Calculated properties

With rev-vdW-DF2 on r2SCAN+rVV10 geometries, we obtain for the reaction Si-F + HCl → Si-Cl + HF of one molecule with one Si-F bond in fluorosilicate glass (SiOF) with 7% F (modelled as Si36F8O68) (at one 1.58 Å bond picked for a low transition state, with the attacked Si bonded to F at 1.58, O at 1.61, O at 1.61 and O at 1.61 Å, and the leaving F to 1 Si) (remark: the same calculation in r2SCAN+rVV10 missed its lab check on reaction energies; the glass is a bond-switching model) an E_products − E_reactants (free molecule and empty glass as reactants, byproduct removed to the gas phase) of 0.41 eV. With RPBE//rev-vdW-DF2, we obtain for the elementary step CCHCHCHCCH2CH2CHO* + O* → CCHCHCHCCH2CH2CO* + OH* on Rh(111) (remark: not checked against measurements) a ΔEr (each adsorbed species calculated separately) of -0.46 eV. With optB88-vdW//r2SCAN+rVV10, we obtain for the reaction AlEt3 → C6H14Al* + H* (by C-H scission; AlEt3 = triethylaluminium) on bare Mo(110) surface (in-plane cell area 1.12 nm²) (remark: not checked against measurements) an adsorbed-product state energy with respect to the isolated reactants (with annealing of the surface) of -2.99 eV. With optB88-vdW//r2SCAN+rVV10, we obtain for the reaction O-[C5H15N2Si]* + HfCl4 → O-HfCl3* + [C5H15N2Si]Cl at a full inhibitor layer of tris(dimethylamino)(methyl)silane (bound by SiMe(NMe2)3 + H* → SiC5H15N2* + C2H7N; 1.4 per nm²) on amorphous SiO2 with 4.1 OH per nm² (1.45 nm² cell) (remark: not checked against measurements; one patch of a glass that a learned potential made; other bonds change too; the slab has a lower form) an E(adsorbed products) − E(separated reactants) of -0.99 eV and a ΔE, separated reactants → separated products of 0.00 eV. With ωB97M-V//r2SCAN+rVV10, we obtain for the reaction H* + H* → H2(g) (recombinative desorption) at two top atoms that surface each other across a trough (Al-H and N-H) on otherwise clean (10-10)-oriented AlN surface (in-plane supercell area 1.23 nm²) (remark: not checked against measurements) an energy of reaction to the separated products of 1.41 eV, an energy change of reaction up to the adsorbed products of 1.15 eV and a desorption energy of the gaseous product of 0.26 eV. With rev-vdW-DF2//r2SCAN+rVV10, we obtain for the reaction Hf(NMe2)4 → HfC8H24N4(H)* (in which the surface's O-H bond parts, with what it took from the surface in brackets; Hf(NMe2)4 = tetrakis(dimethylamido)hafnium) at a full inhibitor layer of ethanethiol (bound by EtSH + OH* → C2H5S* + H2O; 3.3 per nm²), less one molecule per cell, on a-HfO2 (6.7 OH/nm²) (in-plane cell area 1.19 nm²) (remark: not checked against measurements; one patch of a glass that a learned potential made) an E(adsorbed products) − E(separated reactants) of -1.76 eV. With RPBE//r2SCAN+rVV10, we obtain for the reaction HfCp(NMe2)3 → Hf(NMe2)3* + C5H5* (HfCp(NMe2)3 = (cyclopentadienyl)tris(dimethylamido)hafnium) on bare C54-TiSi2(001) (1.57 nm² cell) (remark: not checked against measurements; other bonds change too; the slab has a lower form) an E(adsorbed products) − E(separated reactants) of 0.51 eV. Calculations on the elementary step AlH(CH3)2* + RhCl3* → AlH(CH3)2Cl* + RhCl2* on Al/Rh-terminated RhAl(110) with RPBE//rev-vdW-DF2 (remark: this method puts whole depositions too far uphill; a bond is so stretched that an adsorbate may be little more than its pieces) yield a ΔEr (each adsorbed species calculated separately) of -0.95 eV.